[the Boltzmann equation for a metal (on r2SCAN's electron-phonon coupling, with PBEsol's spin-orbit correction)] tetragonal In3Pd12Pa [P4/mmm, #123]: electronic mean free path ℓ at room temperature from r²SCAN, with any spin–orbit coupling correction included = 17.3 nm, ρph(300 K) = 17.38 micro-ohm cm, r2SCAN square-wire resistivity ρ (w = 8 nm, T = 300 K, any SOC correction included) = 36.6 micro-ohm cm, Drude momentum relaxation time of electrons at room temperature in r2SCAN, with any spin-orbit coupling correction included = 29.3 fs, resistivity along the most resistive direction divided by that along the least resistive (r²SCAN, any spin-orbit correction included) = 3.55, minimum over directions of the phonon-limited resistivity ρ at room temperature (r2SCAN, with SOC correction if any) = 13.22 micro-ohm cm